DFT results

Formula & Space group & Case & Theory & Remark & Result \\
\hline
the Σ11 (113)[1-10] symmetric tilt grain boundary in CsCl-type RuAl & - & - & GGA-PBEsol & not checked against measurements & GB energy 1.706 J/m² \\
gaseous TaMeCl & - & name: chloro(methyl)tantalum & ωB97M-V//ωB97X-D3(BJ) & the doublet is spin-contaminated, so the true gap may differ much; a ground state's spin is unsure & doublet-state electronic energy with respect to the quartet state -0.07 eV \\
second transition state of F⁻ attack on the SiO$_2$ model cluster Si(OH)$_2$F-OSiH$_3$ in aqueous solution (Si–O cleavage pathway) & - & 3 further explicit waters, etchant at 1 mol/L, associative path; at this point: Si-O breaks & B3LYP-D4/C-PCM & - & Si–O_LG distance (LG: leaving group) 2.591 angstrom; abs(ν$_{imag}$) 106 cm⁻¹ \\
2H-WSe$_2$ (P63/mmc) doped on the Se site to P/(P + Se) = 6.25% (2.0×10²¹ cm⁻³) & - & layered bulk, neutral dopants in a periodic supercell, undoped r2SCAN+rVV10 lattice parameters, without SOC & r2SCAN on r2SCAN+rVV10 geometries & the same calculation in HSE06 missed its lab check & calculated energy gap change of the dopant-free host with an equal number of holes in a homogeneous neutralizing background 0.015 eV \\
MoCo$_2$B$_4$ & Immm, no. 71 & r2SCAN-optimized geometry with lattice parameters a < b < c & LAK + Boltzmann transport with a constant relaxation time & the same calculation in r2SCAN missed its lab check on Hall coefficients for a constant mean free path; a component's sign depends on the scattering that is assumed & low-field ordinary Hall constant at 295 K for a field applied along the a direction (positive if hole-like) -0.066 ×10⁻¹⁰ m³/C; weak-field ordinary Hall coefficient at 295 K with the magnetic field along the b axis -1.28 ×10⁻¹⁰ m³/C; 295 K low-field ordinary Hall coefficient (B along c, electrons negative, holes positive) 0.561 ×10⁻¹⁰ m³/C; ordinary Hall coefficient R$_0$ in the weak-field limit at 295 K, averaged over directions (negative for electron-like carriers) -0.262 ×10⁻¹⁰ m³/C \\
the reaction C2H4* → 2 CH2* on Co/Si-terminated CoSi(100) & - & - & harmonic transition-state theory on r2SCAN+rVV10//rev-vdW-DF2 & the same calculation in rev-vdW-DF2 missed its lab check on barriers; the slab's lower magnetic state isn't used & base-10 logarithm of the forward reaction rate constant in s⁻¹ at 200 °C 1.3; base-10 logarithm of the forward reaction rate constant in s⁻¹ at 300 °C 3.2; base-10 logarithm of the forward reaction rate constant in s⁻¹ at 400 °C 4.6; base-10 logarithm of the per-site reverse rate constant in s⁻¹ at 300 °C and unit coverages 8.6; log10 of the reactive sticking probability at 300 °C -0.8 \\
free-standing (101) slab of polar orthorhombic (Pca21) Hf$_{0.5}$Zr$_{0.5}$O$_2$ with 8 cation layers & - & polar axis along c, alternating Hf and Zr planes, 1 H$_2$O adsorbed per 37 Å² surface cell on each side & r2SCAN on r2SCAN+rVV10 geometries & not checked against measurements; includes the effect of the field from its faces' net charge; it may have no barrier to the lower form; only metastable & surface excess energy per unit area relative to the parent crystal and gaseous H$_2$O at 0 K, averaged over both sides 0.934 J/m²; E$_{rel}$ w.r.t. monoclinic P21/c bulk and H$_2$O(g) at 0 K 322.7 meV per cation \\
amorphous In-Zn oxide (In:Zn = 1:2) & - & Zn atom (bonded to 4 O; to 5 O without the defect; 3.51 Å from the defect) at an O vacancy holding one H (charge +1; as H on metal; the missing O was bonded to 2 In and 2 Zn; nearest metals Zn at 1.9 Å, In at 2.1 Å, In at 2.3 Å, Zn at 2.9 Å and Zn at 3.5 Å) & LAK on r2SCAN geometries & such values missed their lab check; a learned potential made the glass & QCC C_Q for Zn-67 -18.0 MHz \\
single gas-phase pair of neutral Zn and Pt atoms & - & lowest electronic state found, positive when Pt carries the partial positive charge & scalar-relativistic r2SCAN & - & μ(R = 0.35 Å) -3.85 D; μ(R = 0.4 Å) -3.84 D; μ(R = 0.45 Å) -1.91 D; μ(R = 0.5 Å) -0.22 D; μ(R = 0.6 Å) 0.70 D; μ(R = 0.7 Å) 1.03 D \\
clean (110) surface of tungsten & - & reaction Mo(PhEt)2 → C16H19Mo* + H* (by C-H scission; Mo(PhEt)2 = bis(ethylbenzene)molybdenum) at a full inhibitor layer of acetylacetone (enol) (bound by Hacac → C5H7O2* + ½ H2; 2.7 per nm²), surface cell area 1.48 nm², p = 10 Pa & transition-state theory on rev-vdW-DF2//r2SCAN+rVV10 & not checked against measurements; an unconfirmed saddle; assumes that the H is carried off; with estimated vibrations & log10(net TOF / s⁻¹) at 150 °C, without competing reactions -14.1; log10(net TOF / s⁻¹) at 250 °C, without competing reactions -12.0; log10(net TOF / s⁻¹) at 350 °C, without competing reactions -10.5 \\
clean (110) surface of molybdenum & - & reaction MoO2Br2 → MoOBr2* + O*, 1.12 nm² of surface per supercell & RPBE//r2SCAN+rVV10 & r2SCAN+rVV10 missed its lab check on barriers; a higher saddle may lie on the way; a structure isn't fully relaxed; an unconfirmed saddle & E$_{TS}$ relative to the separated reactants -2.90 eV \\
PtAl & P2$_1$3, no. 198 & randomly placed Al atoms on Pt sites, c = 6.2/100 per lattice site, or 12% relative to Pt sites only & GGA-PBEsol & - & g(E$_F$), electronic density of states per atom at the Fermi level 0.25 states/(eV atom) \\
gaseous MoCp2F2 & - & name: bis(cyclopentadienyl)difluoromolybdenum & ωB97M-V//ωB97X-D3(BJ) & not checked against measurements & vertical ionization energy 6.71 eV; adiabatic ionisation energy 6.38 eV; adiabatic electron affinity including structural rearrangement of the anion 1.14 eV; anion vertical detachment energy (after anion rearrangement) 2.70 eV \\
gaseous PbI3⁺ & - & singlet, rearranged, cation of: lead triiodide & ωB97X-D3(BJ) & - & harmonic normal-mode frequency no. 1 of 6 counted from the lowest 41 cm⁻¹; harmonic normal-mode frequency no. 2 of 6 counted from the lowest 44 cm⁻¹; harmonic normal-mode frequency no. 3 of 6 counted from the lowest 78 cm⁻¹; harmonic normal-mode frequency no. 4 of 6 counted from the lowest 103 cm⁻¹; harmonic normal-mode frequency no. 5 of 6 counted from the lowest 208 cm⁻¹; harmonic normal-mode frequency no. 6 of 6 counted from the lowest 248 cm⁻¹ \\
amorphous Si4O5N2 & - & one HF molecule, at one cell's bottleneck, in a ring of 6 Si, 3 N and 3 O atoms, centred 2.16 Å from the nearest atom of the undisturbed glass, closest contact H to N 1.48 Å & rev-vdW-DF2 on r2SCAN+rVV10 geometries & not checked against measurements; a learned potential made the glass; for the intact gas, which may also react with the glass & E$_{TS}$ − E$_{gas}$ for permeation (TS: highest point of the easiest path through the glass, gas: free-gas reference state) 0.79 eV; diffusion energy barrier ΔE$_{diff}$ (top of the easiest pathway through the glass, with the lowest-energy site as zero) 1.34 eV \\
4H-SiC(0001), with one OH on each top Si atom & - & reaction O-H* + MoF6 → O-MoF5* + HF, 0.98 nm² cell & optB88-vdW//r2SCAN+rVV10 & not checked against measurements; on the hexagonally stacked one of this polytype's two terraces & ΔE$_r$ for forming the adsorbed products from the non-interacting reactants -0.44 eV; overall energy change of reaction from isolated reactants to isolated products -0.01 eV; desorption energy of the gaseous by-product 0.42 eV \\
Si(001)/SiO$_2$ interface & - & Si dangling bond (backed by three Si, a model of the Pb1 centre) near the interface, 0.6 Å into the Si from interface 2, total charge 0, reaction: Si-H → bare Si + H in a nearby bond & HSE06 + transition-state theory with a kT/h prefactor & one path at one site in one model; this method missed its lab check & order of magnitude, log10(k/s⁻¹), of the forward rate with zero-point vibrational energy correction at 125 °C -19.7; order of magnitude, log10(k/s⁻¹), of the forward rate with zero-point vibrational energy correction at 400 °C -6.1; log10 k_−1 (k_−1 in s⁻¹, reverse step, ZPE-corrected) at 125 °C 5.2; log10 k_−1 (k_−1 in s⁻¹, reverse step, ZPE-corrected) at 400 °C 8.6 \\
a-InGaZnO$_4$ & - & Zn atom (bonded to 4 O and 1 H; to 5 O without the defect; 1.83 Å from the defect) at an O vacancy holding two H (charge +2; as one H on metal and a hydroxyl; the missing O was bonded to 1 In, 1 Ga and 1 Zn; nearest metals Zn at 1.9 Å, Ga at 2.0 Å, In at 2.5 Å, Ga at 2.7 Å and Ga at 3.1 Å) & LAK on r2SCAN geometries & such values missed their lab check; a learned potential made the glass & QCC C_Q for Zn-67 -22.3 MHz \\
amorphous InGaO_x (In/Ga = 1/5) & - & Ga atom (neighbours O at 1.86, 1.89, 1.98 and 2.03 Å; H at 1.69 Å; nearest metal Ga at 2.96 Å; 1.69 Å from the defect) at an O vacancy holding one H (charge +1; as H on metal; the missing O was bonded to 1 In and 3 Ga; nearest metals Ga at 2.0 Å, In at 2.3 Å, Ga at 2.4 Å, Ga at 2.9 Å and In at 3.6 Å) & HSE06 ΔSCF on r2SCAN geometries & not checked against measurements; a learned potential made the glass; without the cell's charged background, about 0.2 eV higher per unit of positive charge & Ga 2p core-level binding energy shift relative to the Ga average in the defect-free film -0.09 eV \\
H-Si(111) surface with each top Si atom singly terminated & - & etch step (*Si)3Si• + CCl4(g) → (*Si)3SiCl + CCl3(g) (the dangling bond taking Cl from CCl4), simulation box with 1.15 nm² in-plane area & rev-vdW-DF2//r2SCAN+rVV10 & not checked against measurements & energy of adsorption before reaction (negative = favourable) -0.41 eV; relative energy of the separated products (separated reactants = 0) -1.30 eV; adsorbed product complex energy with respect to the isolated reactants -1.57 eV; desorption energy of the gas-phase product 0.27 eV \\
amorphous Ga-Zn oxide (Ga:Zn = 1:5) & - & O atom (bonded to 1 Ga and 3 Zn at 1.92 to 2.08 Å), defect-free, quenched sample 1 & HSE06 on r2SCAN geometries & such values missed their lab check; a learned potential made the glass & ¹⁷O quadrupolar coupling constant C_Q 2.15 MHz \\
first transition state in the aqueous cleavage of the Si-O bond of Si(OH)F2-OSiH3 (a cluster model of SiO2) by HF with HCl & - & 3 further explicit waters, etchant at 1 mol/L, its parts already together, associative path; at this point: Si-F forms and H transfer & B3LYP-D4/C-PCM & - & Si–O_LG distance (LG: leaving group) 1.602 angstrom; abs(ν$_{imag}$) 193 cm⁻¹; bond-forming Si–F distance 2.308 angstrom; angle θ between the incipient bond and the bond to the leaving group (LG) 81 degrees \\
reaction NH3* → NH2* + H* on Ru(0001) precovered with 1.9 chd per nm² & - & 1.59 nm² cell, chd: 1,3-cyclohexadiene & rev-vdW-DF2 & this method missed its lab check on clean surfaces' barriers; any barrier to entering the layer is left out & transition-state energy relative to the gas-phase reactant 0.21 eV \\
rock salt ZnO with uncompensated vacancies on 2.08% of the O sites & - & σ = 0, Zn$_{48}$O$_{47}$ supercell & DFT-LDA & the same calculation in HSE06 missed its lab check & calculated band gap E$_g$ (counting any defect levels) 0.91 eV \\